formula; symmetry; system; theory; result
CrAl; Fd-3m; neutral Cr vacancy, 32-atom cell; MN12-SX; "calculated ε(lowest unoccupied) − ε(highest occupied) 0.000 eV; maximum local spin moment 3.514 Bohr magnetons"
GaZnZr₄; I422, #97; Sn_Ga defect, 1 in 4; r2SCAN+SOC; ΔE_sub 0.15 eV